Simulation summary

HSE06 ΔSCF on r²SCAN+rVV10 geometries run on hydroxylated m-HfO2(-111) termination (per nm²: 2.3 terminal OH, 2.3 μ-OH, 2.3 H2O), F atom (bonded to Mo; one of 2 alike) of intact adsorbed MoF6, at a coverage of 0.76/nm² (remark: not checked against measurements; a bond of the surface opens; less sure, as electrons probably drifted into a level that the hole pulls down) finished: ΔBE(F 1s) vs. F bonded to Mo in MoF6(g) = -3.47 eV
r²SCAN ΔSCF on r²SCAN+rVV10 geometries run on clean (0001) face of Al2O3 in the alpha phase, F atom (bonded to C, and to Al of the surface) of intact adsorbed CH2F2, at a coverage of 0.73/nm² (remark: not checked against measurements) finished: ΔBE(F 1s) vs. F bonded to C in CH2F2(g) = 0.20 eV, F 1s BE shift, initial-state part (reference: F bonded to C in gas-phase CH2F2) = 1.84 eV, final-state contribution to the F 1s core-level shift relative to F bonded to C in gas-phase CH2F2 = -1.64 eV
HSE06 ΔSCF on r²SCAN+rVV10 geometries run on clean (10-10)-oriented GaN surface, F atom (in C5HF6O2; bonded to C; F-C 1.34 Å; one of 3 alike) of reacted hexafluoroacetylacetone (enol) (split into C5HF6O2 (on Ga and N) and H (on N)), at a coverage of 1.01/nm² (remark: not checked against measurements; other products may be lower) finished: core-level F 1s binding-energy shift (relative to F bonded to C in gaseous Hhfac, F-C 1.35 Å) = -2.06 eV
HSE06 ΔSCF on r²SCAN+rVV10 geometries run on F/a-SiO2 at 4.1 F atoms nm⁻², F atom (in CF2; bonded to C; one of 2 alike) of reacted CF2 (inserted into a surface Si-O bond), at a coverage of 0.69/nm² (remark: not checked against measurements; one small patch, and a learned potential made the glass; the surface is metastable, as it has a lower form; other products may be lower) finished: ΔBE(F 1s) vs. F bonded to C in CF2(g) = -2.60 eV
r²SCAN ΔSCF on r²SCAN+rVV10 geometries run on bare β-Si3N4(0001), F atom (bonded to Si of the surface; F-surface Si 1.59 Å; one of 3 alike) of reacted SF6 (split into F2S (on N) and 4 × F (on Si)), coverage 0.67 per nm² (remark: not checked against measurements; the surface is metastable, as it has a lower form; other products may be lower) finished: ΔBE(F 1s) vs. F bonded to S in SF6(g) = -3.36 eV, F 1s BE shift, initial-state part (reference: F bonded to S in gas-phase SF6) = -1.64 eV, final-state contribution to the F 1s core-level shift relative to F bonded to S in gas-phase SF6 = -1.72 eV